First-principles data

The initial uptake of methoxo(methyl)bis(methylcyclopentadienyl)hafnium after the inhibitor acetic acid (100 Pa; a layer with a one-molecule gap in each cell wherever it stays) on Cu(111) (clean) vs. a-SiO₂ (4.1 OH nm⁻²) (precursor at 10 Pa) was studied in transition-state theory on rev-vdW-DF2//r2SCAN+rVV10 (no better than guessing on published processes) (remark: this method missed its lab check on sticking probabilities; first steps on ideal surfaces, not a film's selectivity; one patch of a glass that a learned potential made; the reference surface relaxed to a lower form; the slab has a lower form; this approach missed its lab check on selectivity; uptake on Cu(111) is rough), where its log10 of the Cu(111)/SiO₂ uptake rate ratio at 150 °C equals -11.0.